[HISS] SiC (P3m1), +3% uniaxial strain along [11-20], other dimensions held: calculated smallest direct gap = 4.391 eV, energy relative to the unstrained cell = 15.29 meV/atom, uniaxial stress, positive in tension = 15.69 GPa [expt.: unstrained SiC (cubic, F-43m): smallest direct gap = 6.0 eV (300 K)]
[r2SCAN meta-GGA] CsInO2 (R-3m): calculated smallest direct gap = 2.745 eV
[HSE06 hybrid DFT] Lu3GaAlN5 (I4mm), at the lattice parameters of Sc3GaAlN5 (remark: doubtful): calculated smallest direct gap = 0.650 eV
[r²SCAN+rVV10] HfSnPtSe6 (R3), +2.4% equibiaxial strain in (0001), other strain components zero: calculated smallest direct gap = 1.205 eV
[MN12-SX] BeZnGe2As4 (I-4), uniaxial strain ∥ [110]: +1%, transverse dimensions constant: calculated smallest direct gap = 1.148 eV
[CAM-B3LYP] LuAlTa2O8 (Imm2), at the lattice parameters of ScAlTa2O8: calculated smallest direct gap = 7.659 eV
[r²SCAN+D4] BeZn3Se4 (P-43m): calculated smallest direct gap = 2.484 eV
[MS-PBEl] chalcopyrite CuBSe2, ε_[110] = +1.5%, uniaxial: calculated smallest direct gap = 1.628 eV
[HSE06 hybrid DFT] Ba2CdO3 (P-3m1): calculated smallest direct gap = 3.598 eV
[TPSSh] MgCu2SnTe4 (I-42m): calculated smallest direct gap = 0.744 eV
[OFR2] GePb2Si2C4Sn (P1), ε_[001] = +1%, uniaxial: calculated smallest direct gap = 0.422 eV
[r2SCAN meta-GGA] Mg2AsSbO6 (R-3): calculated smallest direct gap = 2.405 eV
[HSE06 hybrid DFT] RbKNaAs (P63mc), at the lattice parameters of RbKNaSb: calculated smallest direct gap = 0.385 eV
[SOGGA11-X] ZrTeS4 (P2/m): calculated smallest direct gap = 3.069 eV
[r²SCAN+D3(BJ)] YFCl2 (P63/mmc), at the lattice parameters of YFBr2: calculated smallest direct gap = 5.170 eV
[HSE06 hybrid DFT] PbIn4P4Se (R3m), at the lattice parameters of CdIn4P4Se: calculated smallest direct gap = 1.223 eV